Computed values

| Crystal | Space group | System | Functional | Remark | Result |
|---|---|---|---|---|---|
| AgBa2SbO6 | I4/m | - | GGA-PBEsol | - | calculated largest gap near E_F 0.909 eV; calculated electronic gap between occupied and empty levels 0.909 eV |
| La-Y-Ir-Ga compound LaYIrGa | - | (010)-oriented film, thickness ≈ 10 Å, indices referred to the ordered cell, Al substituted for the outermost Ga | vdW-DF-C09 | - | calculated bandgap energy 0.00 eV |
| stephanite (Ag5SbS4) | - | Mg replacing Sb (MgSb), site fraction 1/4 | HSE | doubtful: a missing or small moment may come from starting with too little spin, or none | calculated electronic gap between occupied and empty levels 0.000 eV |
| scheelite-type scandium vanadate | I41/a | Pt replacing vanadium (Pt_{V}), site fraction 1/4 | HISS | - | calculated electronic gap between occupied and empty levels 1.945 eV; total magnetic moment per cell 1 μB; max. atomic spin moment m_s 0.435 μB |
| Sn2In3Sr3GeH3 | R3 | - | PET-OMAD-S+D3(BJ) (machine-learned potential) | - | incompressibility 44 GPa |
| cubic calcium metasilicate perovskite | Pm-3m | Mo replacing Si (MoSi), site fraction 1/8 | r²SCAN | doubtful: differences from other cells or methods may come from unequal k-meshes, smearings or other settings | max. atomic spin moment m_s 1.171 μB |
| Au2GaSb (gold gallium antimonide) | I-42d | (110) surface plane, t_film = 9.6 Å | HISS | doubtful: the cell's symmetry or starting geometry may have kept it from a lower structure | work function 4.84 eV |
| HfMn3Pt12 | P4/mmm | neutral Pt vacancy (site 2 of 5), 32-atom cell | r²SCAN | doubtful | total magnetic moment per cell 26.69 μB |
| As3Se2 | R-3m | neutral As vacancy defect (VAs) (3-fold site), As-rich limit, 35-atom supercell | PET-OMat-S (machine-learned potential) | doubtful: it includes the strain energy of another functional's geometry | defect formation enthalpy ΔH_f 0.54 eV |
| Hf10MoGe5 (hafnium molybdenum germanide) | Pm | middle pair | r²SCAN | doubtful | E(pair) − E(isolated defects) 0.219 eV |
| ordered Sn0.4Ge0.6S0.2Te0.8 | Cm | Bi replacing Ge (BiGe) (6-fold site), site fraction 1/9 | LAK | - | calculated largest gap near E_F 0.375 eV; calculated electronic gap between occupied and empty levels 0.000 eV |
| Zr-Au-Zn compound Zr3Au2Zn4 | C2/m | (001) surface plane, t_film = 21.0 Å | HISS | - | calculated bandgap energy 0.00 eV |